Calculated properties

Within r²SCAN, molybdenum incorporated on the lead sublattice in tetragonal lead monoxide (1 of 16 replaced) is found to have a M_tot per cell of 2 μB and a maximum atom-resolved spin moment of 1.149 μB.